HISS run on SiO2 on Si0.75Ge0.25(001) coherently strained to Si, Si dangling bond (backed by two Si and one Ge, a model of the Pb1 centre) near the interface, 1.0 Å into the Si0.75Ge0.25 from interface 1, total charge +1, reaction: Si-H + H on an anion → bare Si + H2 (remark: one path at one site in one model; the H2 is bound to the site; the reactants have a lower arrangement; the same calculation in HSE06 missed its lab check) finished: activation energy of the forward reaction = 0.38 eV, energy of reaction (final minus initial state) = 0.22 eV
r2SCAN+rVV10//rev-vdW-DF2 run on the reaction Si(CH3)3* → Si(CH3)2* + CH3* on Ni(111) (remark: not checked against measurements) finished: reaction energy with each species adsorbed separately = -0.27 eV
HSE06-D3//r2SCAN+rVV10 run on InCl3 adsorbed on amorphous HfO2 with 6.7 OH per nm², coverage 0.84 per nm², intact (remark: not checked against measurements; one small patch, and a learned potential made the glass; counts from the monomer, though the vapour can be largely dimers) finished: adsorption energy (negative if bound) = -2.48 eV
transition-state theory on rev-vdW-DF2//r2SCAN+rVV10 run on amorphous SiO2 surface bearing 4.1 OH groups per nm², reaction O-H* + HfCp2Me2 → O-Hf(C5H5)2Me* + CH4 (HfCp2Me2 = bis(cyclopentadienyl)dimethylhafnium) at a full inhibitor layer of trimethoxy(propyl)silane (bound by Si(nPr)(OMe)3 + H* → SiC5H13O2* + CH4O; 2.8 per nm²), 1.45 nm² surface unit cell, gas-phase pressure of 10 Pa (remark: not checked against measurements; from a constrained structure, not a true saddle; one patch of a glass that a learned potential made; the final products' energy is unknown; the slab has a lower form; with estimated vibrations) finished: lg(r_net / s⁻¹) per site, competing pathways excluded, T = 150 °C = -54.5, lg(r_net / s⁻¹) per site, competing pathways excluded, T = 250 °C = -44.4, lg(r_net / s⁻¹) per site, competing pathways excluded, T = 350 °C = -37.6